Calculated properties

Within rev-vdW-DF2 on r²SCAN+rVV10 geometries, the reaction Al-O + NH3 → Al-NH2 + H-O of one molecule with one Al-O bond in amorphous phase of Zr2Al2O7 (3 typical bonds, averaged) (remark: barely checked against measurements; a learned potential made the glass; probably about 0.2 eV too low, to judge by coupled cluster on molecules; the search is unsure in glasses with a metal; at some sites the attacked bond doesn't fully break; at some sites it includes a lasting rearrangement of the glass) is found to have a reaction barrier measured from the free molecule and the empty glass of 2.79 eV.
the gas-phase reaction B(NEtMe)3 + H2O → B(NEtMe)2(OH) + HNEtMe was studied in transition-state theory on r²SCAN-D4//PBE0-D3(BJ) (remark: not checked against measurements; the barrier from the reactants' complex may be much higher), where its log10 of the rate per molecule in s⁻¹ at a co-reactant partial pressure of 100 Pa and 200 °C equals -7.7, its log10 of the rate per molecule in s⁻¹ at a co-reactant partial pressure of 100 Pa and 300 °C equals -5.9 and its log10 of the rate per molecule in s⁻¹ at a co-reactant partial pressure of 100 Pa and 400 °C equals -4.7.
Within r²SCAN on r²SCAN+rVV10 geometries, a Cl atom (bonded to B, and to Ti of the surface; one of 3 alike) of intact adsorbed BCl3 on bare C54-TiSi2(001) (coverage 0.64 per nm²) (remark: the thin slab distorts; the surface is metastable, as it has a lower form) is found to have an atoms-in-molecules (AIM) charge on Cl in the ground state of -0.70 e, a Bader charge on core-ionised Cl, counting the hole's positive charge of -0.07 e, an adsorbate's uptake of Bader electrons in response to core ionisation (overstates the charge transfer) of 0.48 and a spread of the Cl 2p3/2 initial-state shifts across like atoms (highest minus lowest) of 0.19 eV.
Within optB88-vdW//r²SCAN+rVV10, the reaction [C5H9O2]* + Hf(NMe2)4 → NMe2* + [C5H9O2]Hf(NMe2)3 (Hf(NMe2)4 = tetrakis(dimethylamido)hafnium) at a full inhibitor layer of pivalic acid (bound by tBuCOOH + OH* → C5H9O2* + H2O; 2.8 per nm²), less one molecule per cell, on amorphous SiO2 surface with an OH density of 4.1 nm⁻² (A = 1.45 nm² per cell) (remark: not checked against measurements; one patch of a glass that a learned potential made; the slab has a lower form) is found to have a ΔE, separated reactants → adsorbed products of -1.75 eV.
A substitutional La impurity at the In site (La_{In}) in ZnInGaO4 (indium gallium zinc oxide) (space group R3m) (ordered approximant, zero net defect charge) was studied in HSE06 (remark: its small supercell probably lowers the symmetry), where its La-O bond length (3 nearest O atoms) equals 2.37 Å, its longitudinal force constant ΦL(La–O) for the 3 O atoms nearest to La equals 4.4 eV/Å², its d(La–O) for the 4th–6th nearest O atoms equals 2.38 Å and its La–O stretching force constant for the 4th to 6th nearest O atoms equals 4.1 eV/Å².
Within r2SCAN, an O atom (bonded to 2 In and 1 Ga; 3.04 Å from the defect) at interstitial H (charge -1; as H on metal; nearest metals Ga at 1.6 Å, Ga at 2.0 Å, Ga at 2.4 Å, In at 3.1 Å and Ga at 3.2 Å) in amorphous In-Ga-O with In:Ga = 1:5 (remark: such values missed their lab check; a learned potential made the glass; usually not the lowest form at this charge) is found to have an electric quadrupole coupling constant C_Q of the O-17 nucleus of 5.14 MHz and a ηQ of 0.81.
Within r²SCAN-D4//ωB97X-D3(BJ), the protolytic elimination of HCl from RhCl3 + CH3OH to form Rh(CH3O)Cl2 in the gas phase (remark: the same calculation in ωB97M-V missed its lab check on transition metals' reaction enthalpies; a ground state's spin is unsure) is found to have a H(products) − H(reactants) at 298 K of -0.3 kJ/mol.
Within transition-state theory on HSE06-D3(BJ)//r²SCAN+rVV10, the reaction N-H* + Ru(cymene)(chd) → N-Ru(cymene)(chd·H)* (Ru(cymene)(chd) = (1,3-cyclohexadiene)(p-cymene)ruthenium) at a full inhibitor layer of acetic acid (bound by AcOH + NH2* → C2H3O2* + NH3; 4.3 per nm²), less one molecule per cell, on amorphous Si3N4 film surface with NH2 and NH site densities of 4.3 and 4.3 nm⁻², respectively (supercell area 1.16 nm², p_gas = 10 Pa) (remark: not checked against measurements; a spectator ligand has slipped on or left its metal; an unconfirmed saddle; its edge-sharing tetrahedra may be unusually reactive; one patch of a glass that a learned potential made; the product can fall back, so it assumes a further step that takes 1 s; the slab has a lower form; with estimated vibrations) is found to have a log10 of the net rate per site in s⁻¹ at 150 °C, for this reaction in the absence of competing ones of -20.2, a log10 of the net rate per site in s⁻¹ at 250 °C, for this reaction in the absence of competing ones of -19.2 and a log10 of the net rate per site in s⁻¹ at 350 °C, for this reaction in the absence of competing ones of -18.5.
an extra La atom in hydrogenated amorphous silicon carbide (SiC:H) with 42% H (+2 charge state, Fermi level at the middle of the gap, averaged over supercells using the most stable site in each) was studied in r2SCAN (remark: not checked against measurements; the glass is a bond-switching model; charge or spin leaves the guest in some cells), where its dissolution energy relative to bulk La equals 1.85 eV and its solution energy relative to an isolated La atom equals -2.08 eV.
the surface reaction COOH* → CO2* + H* on the Si-terminated PtSi(011) surface (axes b < a < c) was studied in optB88-vdW//rev-vdW-DF2 (remark: not checked against measurements), where its reaction energy E_rxn, non-interacting separate adsorbates equals -0.58 eV.
An O atom (neighbours Zn at 1.91 Å (which has 4 O), Ga at 1.94 Å (4 O), Zn at 2.14 Å (5 O), In at 2.15 Å (6 O); 3.27 Å from the defect) at an O vacancy holding two H (charge +1; as H2; the missing O was bonded to 1 In, 1 Ga and 1 Zn; nearest metals Ga at 2.0 Å, Zn at 2.0 Å, In at 2.9 Å, Ga at 3.1 Å and Ga at 3.2 Å) in amorphous indium gallium zinc oxide with an atomic ratio of In:Ga:Zn = 1:2:1 was studied in LAK on r²SCAN geometries (remark: a learned potential made the glass; this form is never the stable one in HSE06), where its s-like net spin within the atom's PAW radius equals 0.003 electrons and its atomic p spin population (PAW sphere) equals 0.042 electrons.
Within transition-state theory on rev-vdW-DF2//r²SCAN+rVV10, the reaction GeH3SiH3(g) → GeH2SiH3* + H* (dissociative adsorption) at two bonded surface atoms (bare Si and bare Si) on otherwise saturated H/Si(110) surface (in-plane supercell area of 1.25 nm²) (remark: r2SCAN+rVV10 missed its lab check on barriers) is found to have a log10 of the pseudo-first-order rate constant (s⁻¹) for reaction of a free site with the gas at 1 Torr and 400 °C of 2.0, a log10 of the pseudo-first-order rate constant (s⁻¹) for reaction of a free site with the gas at 1 Torr and 600 °C of 1.9, a log10 of the pseudo-first-order rate constant (s⁻¹) for reaction of a free site with the gas at 1 Torr and 800 °C of 1.8, a log10 of the pseudo-first-order rate constant (s⁻¹) for reaction of a free site with the gas at 1 Torr and 1000 °C of 1.8, a log10 of the rate constant (s⁻¹) for reaction from the adsorbed state at 400 °C of 9.7 and a log10 of the rate constant (s⁻¹) for reaction from the adsorbed state at 600 °C of 10.3.